Calculated properties

Compound; Case; Method; Remark; Result
gas-phase proton-transfer reaction ReF6 + HCl → ReClF5 + HF; -; ωB97M-V//ωB97X-D3(BJ); "this method missed its lab check on activation energies; strong spin-orbit coupling is left out"; enthalpy of the doublet transition state relative to the separated reactants at 298 K 95.6 kJ/mol
the gas-phase protolysis TaH3Cp2 + CH3SH → TaH2(CH3S)Cp2 + H2; -; ωB97M-V//ωB97X-D3(BJ); this method missed its lab check on activation energies; H(TS) − H(separated reactants) at 298 K on the singlet (S = 0) surface 128.1 kJ/mol
the gas-phase oxidative addition Ru(CH2CHCH2)2 + H2O → RuH(CH2CHCH2)2(OH); -; PBE0-D3(BJ)//ωB97X-D3(BJ); the same calculation in ωB97M-V missed its lab check on activation energies; H(TS) − H(separated reactants) at 298 K on the singlet (S = 0) surface 30.9 kJ/mol
gas-phase abstraction Cu(P(CH3)3)Cp + OH → Cu(P(CH2)(CH3)2)Cp + H2O; -; PW6B95-D3(BJ)//ωB97X-D3(BJ); the same calculation in ωB97M-V missed its lab check on activation energies; enthalpy of the doublet transition state relative to the separated reactants at 298 K -63.5 kJ/mol
gas-phase proton-transfer reaction PtCl2(CO)2 + HBr → PtBrCl(CO)2 + HCl; -; CCSD(T)//ωB97X-D3(BJ); "the same calculation in ωB97M-V missed its lab check on activation energies; its basis overbinds saddles with such heavy atoms, so the barrier is probably too low"; H(TS) − H(separated reactants) at 298 K on the singlet (S = 0) surface 59.6 kJ/mol
gas-phase oxidative addition of PH3 to RhCl(CO) to form RhH(PH2)Cl(CO); -; CCSD(T)//ωB97X-D3(BJ); "the same calculation in ωB97M-V missed its lab check on activation energies; its basis overbinds saddles with such heavy atoms, so the barrier is probably too low"; activation enthalpy at 298 K relative to the separated reactants on the triplet surface -16.4 kJ/mol
the gas-phase ligand exchange MoOCl4 + Al(N(CH3)2)3 → MoO(N(CH3)2)Cl3 + Al(N(CH3)2)2Cl; -; ωB97M-V//ωB97X-D3(BJ) (ωB97X-V for some structures); not checked against measurements; H(TS) − H(separated reactants) at 298 K on the singlet (S = 0) surface -89.4 kJ/mol
the gas-phase reaction Hf(CH3O)(MeCp)2(CH3) + SiH(NH2)3 → HfH(CH3O)(MeCp)(CH3) + Si(NH2)3(cyclo[C(CH3)CHCHCHCH]); "second reactant: a molecular model of a hydride on nitride; surface modeled: silicon nitride"; PW6B95-D3(BJ)//ωB97X-D3(BJ); "not checked against measurements; the saddle lies below the separated products; another of the model's groups binds in the highest saddle, which may lie too low"; H(TS) − H(separated reactants) at 298 K on the singlet (S = 0) surface 148.1 kJ/mol